With DFT (PBEsol), we obtain for double perovskite Cs2AgInF6 a calculated density of 5.480 g/cm3, an average distance from each atom to its closest neighbor of 2.338 angstrom, an a of 9.005 angstrom and a mean distance d_avg of the 6 nearest atoms from the Ag site of 2.418 angstrom. With rev-vdW-DF2, we obtain for strontium bromide [P42/mnm, #136] a calculated density of 3.530 g/cm3, an average distance from each atom to its closest neighbor of 3.034 angstrom, an a of 7.074 angstrom, a lattice constant c of 4.653 angstrom and a mean distance d_avg of the 4 nearest atoms from the Sr site of 3.040 angstrom. When SrBr2 (P4/n) is measured, the density is 4.21 g/cm³. With DFT (PBE), we obtain for AuCdSn2 [P-6m2] (P-6m2 order with 75% unlike pairs) a calculated density of 8.744 g/cm3, an average distance from each atom to its closest neighbor of 2.897 angstrom, an a of 4.537 angstrom and a lattice constant c of 23.30 angstrom. With DFT (PBE), we obtain for TiTaO4 (titanium tantalum oxide) [Cmmm, #65] a calculated density of 7.082 g/cm3, an average distance from each atom to its closest neighbor of 2.017 angstrom, an a of 6.673 angstrom, a lattice constant b of 6.811 angstrom, a lattice constant c of 3.021 angstrom and a mean distance d_avg of the 6 nearest atoms from the Ta site of 2.024 angstrom. With DFT (PBE), we obtain for Na2Sn2O5 (sodium tin oxide) [P4/mmm, #123] a calculated density of 4.713 g/cm3, an average distance from each atom to its closest neighbor of 2.167 angstrom, an a of 3.943 angstrom, a lattice constant c of 8.236 angstrom and a mean distance d_avg of the 5 nearest atoms from the Sn site of 2.023 angstrom. Calculations on the Li-Pd-Ga compound LiPdGa2 [P4/mmm, #123] (P4/mmm ordering, 67% unlike pairs) with r2SCAN meta-GGA yield a calculated density of 7.353 g/cm3 and an average distance from each atom to its closest neighbor of 2.704 angstrom. With DFT-LDA, we obtain for BaCaSn2O6 (barium calcium tin oxide) [P4/mmm, #123] a calculated density of 6.511 g/cm3, an average distance from each atom to its closest neighbor of 2.164 angstrom, an a of 4.026 angstrom, a lattice constant c of 8.039 angstrom and a mean distance d_avg of the 6 nearest atoms from the Sn site of 2.012 angstrom. Calculations on HfVO4 [R-3m] with DFT (PBEsol) (remark: doubtful) yield a calculated density of 8.338 g/cm3. With DFT (PBEsol), we obtain for GaSc3N4 (gallium scandium nitride) [Pmmm, #47] a calculated density of 5.003 g/cm3, an average distance from each atom to its closest neighbor of 2.190 angstrom, an a of 3.128 angstrom, a lattice constant b of 4.458 angstrom, a lattice constant c of 6.202 angstrom and a mean distance d_avg of the 6 nearest atoms from the Ga site of 2.192 angstrom. Calculations on MgLiBi [P4/nmm] with DFT (PBEsol) yield a calculated density of 5.868 g/cm3, an average distance from each atom to its closest neighbor of 2.883 angstrom, an a of 4.317 angstrom, a lattice constant c of 7.294 angstrom and a mean distance d_avg of the 12 nearest atoms from the Li site of 3.071 angstrom. Calculations on SnCdSe2 (tin cadmium selenide) [P3m1, #156] with DFT (PBE) yield a calculated density of 4.753 g/cm3, an average distance from each atom to its closest neighbor of 2.741 angstrom, an a of 4.351 angstrom, a lattice constant c of 8.291 angstrom and a mean distance d_avg of the 4 nearest atoms from the Sn site of 2.963 angstrom. Calculations on the Ba-Zr-Al compound BaZrAl6 [P4/mmm, #123] with DFT (PBEsol) yield a calculated density of 4.025 g/cm3, an average distance from each atom to its closest neighbor of 2.959 angstrom, an a of 4.315 angstrom, a lattice constant c of 8.649 angstrom and a mean distance d_avg of the 12 nearest atoms from the Al site of 3.055 angstrom. Calculations on BaZrS3 [P63/mmc] with DFT (PBE) yield a calculated density of 4.165 g/cm3, an average distance from each atom to its closest neighbor of 2.741 angstrom, an a of 6.918 angstrom, a lattice constant c of 6.247 angstrom and a mean distance d_avg of the 2 nearest atoms from the S site of 2.562 angstrom. Calculations on InBiS2 (indium bismuth sulfide) [P3m1, #156] with rev-vdW-DF2 yield a calculated density of 4.398 g/cm3, an average distance from each atom to its closest neighbor of 2.688 angstrom, an a of 4.626 angstrom, a lattice constant c of 7.904 angstrom and a mean distance d_avg of the 4 nearest atoms from the In site of 3.076 angstrom. Calculations on K2Sb2ZrS6 [P-3] with DFT (PBEsol) yield a calculated density of 3.450 g/cm3, an average distance from each atom to its closest neighbor of 2.679 angstrom, an a of 6.771 angstrom, a lattice constant c of 7.338 angstrom and a mean distance d_avg of the 6 nearest atoms from the Zr site of 2.569 angstrom. With DFT (PBE), we obtain for AuCuF2 (gold copper fluoride) [R3m, #160] (pressurized to 1.5 GPa) a calculated density of 9.032 g/cm3, an average distance from each atom to its closest neighbor of 2.056 angstrom and a d_avg (F site to first-shell neighbours) of 2.123 angstrom.